{"compound": "third transition state in the aqueous cleavage of the Ge-O bond of Ge(OH)3-OSiH3 (a cluster model of SiGe's oxide) by water", "system": "6 further explicit waters, in pure water, associative path; at this point: H transfer", "method": "ωB97M-V/SMD//B3LYP-D4", "Wiberg bond order between the central Ge and the leaving O": 0.42, "IAO charge on the central Ge atom [e]": 1.72, "leaving-oxygen IAO charge [e]": -0.89}